Q: What does r2SCAN, from the Fermi surface give for Zr2B [R-3m]?
A: The ⟨ħω_p⟩ is 3.67 eV.

Task: estimate the r2SCAN result for Na3TlO2 [Pnma].
Answer: shear modulus μ 28 GPa and elastic modulus 69 GPa

Task: estimate the r2SCAN with independent particles and HSE06's gap result for Ca3Ru2O9 [P-1].
Answer: polarization anisotropy of the absorption onset 0.08 eV, high-frequency dielectric constant ε∞ in the independent-particle approximation 5.60, maximum theoretical power conversion efficiency (PCE) of a solar absorber layer 30 nm thick 9.5 % and optical absorption coefficient α at 589 nm 9.61 per μm

Task: estimate the Boltzmann equation in r2SCAN result for rock-salt MgSe [Fm-3m].
Answer: off-diagonal fraction κOD/κL at 300 K (BTE, r2SCAN) 1.02 %, highest-to-lowest directional ratio of lattice thermal conductivity κl at 300 K obtained by solving the BTE with r2SCAN force constants 1.00, lattice contribution to the thermal conductivity along the least conducting axis at 300 K, calculated by solving the BTE with the r²SCAN functional 10.65 W m⁻¹ K⁻¹, mean relative phonon linewidth at 300 K (r2SCAN) 3.2 % and average κL at 300 K (BTE, r2SCAN) 10.65 W m⁻¹ K⁻¹

Task: estimate the r2SCAN result for AlB2-type vanadium diboride [P6/mmm] (spin-orbit: if heavy).
Answer: r2SCAN resistivity of a square wire of width 8 nm at 300 K, including any spin-orbit correction 13.8 micro-ohm cm

Q: What does r2SCAN+U give for CaMn2SnO6 [P21]?
A: The computed direct band gap is 1.35 eV and the computed band gap including spin-orbit coupling is 1.24 eV.

Q: What does PBEsol give for a (31-1)-oriented surface of Ta2Cr2C3 [C2/m] (ISPIN = 1)?
A: The electron work function is 4.13 eV.

Task: estimate the a learned potential result for Mg4CdTe5 [P3m1] (pair: Cd Mg).
Answer: minimum MLIP antisite pair formation energy (cells relaxed with the MLIP, not with DFT) -0.01 eV and ΔE of the lowest-energy other atomic arrangement vs. the reference crystal by machine-learning force field (minimal cells, or any cell if clearly more stable than the reference, MLFF-relaxed and not DFT-relaxed) -1 meV atom⁻¹

Q: What does r2SCAN give for CaPdIn [Pnma]?
A: The hyperbolic window width ΔE is 0.00 eV, the C* value in CIELAB colour space is 2, the L* is 79, the a* value is 2, the b* is 0.0 and the minimum plasma energy over polarizations is 3.70 eV.

Task: estimate the r2SCAN result for the (131) surface of La3Ge2Cl [C2/m].
Answer: electron work function 3.26 eV

Q: What does r2SCAN give for TiPd2Al3 [P4/mmm]?
A: The E_f is -0.75 eV per atom.

Q: What does r2SCAN give for Ca3Sn2O7 [Cmc21]?
A: The bulk modulus B0 is 147 GPa.